Computed values

- Cr3N [P-6m2], on the lattice of Co3N: r²SCAN wavenumber of the lowest-lying optical phonon at the Brillouin zone centre (negative if imaginary) -121.1 cm⁻¹
- AgAsIn2S2 [I-4m2], at 4 GPa: HSE cell volume per atom 24 Å^3/atom
- Ag2BaS4Si [I-42m]: GGA-PBEsol bulk modulus K 57 GPa
- Al2BaZn2 [P4/mmm]: GGA-PBEsol cell volume per atom 22 Å^3/atom
- CdO3Pb [R-3]: optB88-vdW ΔHf -1.2 eV/atom
- VSe2 [Pbca]: r²SCAN net spin moment 0.4 μ_B/atom
- AlC2GeNb4 [P-6m2]: PET-OMat-S (machine-learned potential) elastic modulus C44 134.2 GPa, Poisson's ratio from the Hill-averaged bulk and shear moduli 0.252, vL (polycrystal) 6.798 km/s, aggregate shear-wave velocity VS 3.916 km/s, ΘD (elastic) 528.2 K
- BeGeK2Te4 [I-4], +1% biaxial strain in the (001) plane: DFT-LDA cell volume per atom 31 Å^3/atom